DFT results

Formula  System  Theory  Remark  Minimum bond distance r_min(O–Si) [Å]  d_max(O–Si) [Å]  O–Hf bond length to the adsorbate [Å]
dried a-SiO2 with strained, exposed Si atoms and 1.4 free OH groups per nm²  surface O atom (bonded to 2 Si, and to Hf of the adsorbate; 1.0 Å below the adsorbate-free surface's top heavy atom; one of 2 alike) beside intact adsorbed HfF4, coverage = 0.69/nm2  r²SCAN+rVV10  one small patch, and a learned potential made the glass; the surface is metastable, as it has a lower form; partly dissociated, with a bond stretched by over 18%; at best metastable, as a reacted form is lower  1.63  1.86  2.21